DFT results

r2SCAN+U, harmonic predicts that W3TeO12 (P1) has a lowest ω_opt(Γ) (r2SCAN+U, < 0 if imaginary) of 66 cm^-1, a highest zone-centre mode frequency from r²SCAN+U, neglecting LO–TO splitting of 1061 cm^-1, a min ω_ph(q) over cell-doubling q (r2SCAN+U, < 0 if imaginary) of 50 cm^-1, a lowest phonon frequency ω_min in r2SCAN+U (negative if imaginary, otherwise set to 0) of 0 cm^-1, a highest lattice vibrational frequency from r2SCAN with a Hubbard U correction of 1062 cm^-1 and an average phonon frequency (r2SCAN+U) of 406 cm^-1. r2SCAN gives HoTl (Pm-3m) (remark: 4f levels left out) a theoretical band gap E_g of 0.00 eV. r2SCAN+U predicts that MgNi4O8 (R-3m) has a formation energy per atom of -1.19 eV atom⁻¹. r2SCAN predicts that Sr2Nb2O7(010) (Cmcm) has a valence band maximum below the vacuum level of 6.71 eV.